First-principles data

[transition-state theory on rev-vdW-DF2//r²SCAN+rVV10 (no better than guessing on published processes)] clean (0001) surface of ruthenium in comparison with amorphous SiO2 bearing 4.1 OH per square nanometer, initial uptake of pentakis(dimethylamido)tantalum after the inhibitor bis(dimethylamino)dimethylsilane (100 Pa; a layer with a one-molecule gap in each cell wherever it stays), P_prec = 10 Pa (remark: this method missed its lab check on sticking probabilities; first steps on ideal surfaces, not a film's selectivity; one patch of a glass that a learned potential made; the slab has a lower form; this approach missed its lab check on selectivity; uptake on Ru(0001) may be too high; uptake on SiO2 may be too high): log10 of the uptake rate ratio of Ru(0001) to SiO2 at 150 °C = 0.4, log10 of the uptake rate ratio of Ru(0001) to SiO2 at 250 °C = -0.6